Calculated properties

Formula, Space group, System, Functional, Remark, Surface energy [J/m²]
In2Al2AsSb3, P3m1, "(11-20)-oriented surface, 4.4 Å thick", DFT-HSE06, doubtful: it includes the strain energy of another functional's geometry, 0.4